With RPBE ΔSCF on r²SCAN+rVV10 geometries, we obtain for a surface Ta atom (bonded to H and 10 Ta, and to Si of the adsorbate; 0.1 Å above the adsorbate-free surface's top heavy atom; Ta-Ta 2.82 to 3.37 Å, Ta-adsorbate Si 2.84 Å) beside reacted SiH3(NiPr2) (split into C6H14NSi (on Ta) and 3 × H (on Ta)) on clean Ta(110) surface (coverage 0.81 per nm²) (remark: its lab check passed, but had no case like this; other products may be lower) a Ta 4f7/2 BE (vs. E_F, one-point calibration to experiment) of 22.15 eV and a Ta 4f7/2 core-level shift with respect to the substrate line of 0.58 eV.
With RPBE ΔSCF on r²SCAN+rVV10 geometries, we obtain for a surface Ta atom (bonded to 3 N, and to O of the adsorbate; level with the adsorbate-free surface's top heavy atom; one of 6 alike) beside reacted RuO4 (split into Ru (on Ta) and 4 × O (on Ta)) on bare θ-TaN(0001), ending in Ta (coverage 1.12 per nm²) (remark: its lab check passed, but had no case like this; the surface is metastable, as it has a lower form; its calibration, in a metal, may not carry over; other products may be lower) a Ta 4f7/2 BE (vs. E_F, one-point calibration to experiment) of 22.98 eV.